Calculated properties

* gas-phase dissociative electron attachment e⁻ + SbH2(OSiMe3) → SbH2⁻ + OSiMe3: CCSD(T)//ωB97X-D3(BJ) (remark: not checked against measurements) thermodynamic threshold energy at 0 K 2.19 eV
* gas-phase dissociative electron attachment e⁻ + SnCl3(hfac) → SnCl3⁻ + hfac, hfac: hexafluoroacetylacetonato: ωB97M-V//ωB97X-D3(BJ) (remark: not checked against measurements) thermodynamic threshold energy at 0 K -1.06 eV
* the gas-phase dissociative ionization e⁻ + BCl2(hmds) → BCl(hmds) + Cl⁺ + 2 e⁻, hmds: bis(trimethylsilyl)amido: B2GP-PLYP-D3(BJ)//ωB97X-D3(BJ) (remark: not checked against measurements) thermodynamic threshold energy at 0 K 17.77 eV
* gas-phase dissociative ionization e⁻ + TaCl3(OMe) → TaCl3 + OCH3⁺ (rearranged) + 2 e⁻: CCSD(T)//ωB97X-D3(BJ) (remark: not checked against measurements; a ground state's spin is unsure) thermodynamic threshold energy at 0 K 11.66 eV
* gas-phase ion-pair formation e⁻ + SbH2(NHtBu) → SbH2⁻ + NHtBu⁺ (rearranged) + e⁻: CCSD(T)//ωB97X-D3(BJ) (remark: not checked against measurements) thermodynamic threshold energy at 0 K 6.07 eV
* gas-phase dissociative electron attachment e⁻ + InCl3(OMe2) → InCl2(OMe2) + Cl⁻: CCSD(T)//ωB97X-D3(BJ) (remark: not checked against measurements) thermodynamic threshold energy at 0 K 0.47 eV
* gas-phase dissociative ionization e⁻ + Co(CO)(NO)(NMe3) → Co(NO)(NMe3) + CO⁺ + 2 e⁻: r²SCAN-D4//ωB97X-D3(BJ) (remark: not checked against measurements) thermodynamic threshold energy at 0 K 15.84 eV
* ion-pair production in the gas phase (e + ReCl₅ → ReCl₄⁺ + Cl⁻ + e): CCSD(T)//ωB97X-D3(BJ) (remark: not checked against measurements) thermodynamic threshold energy at 0 K 7.37 eV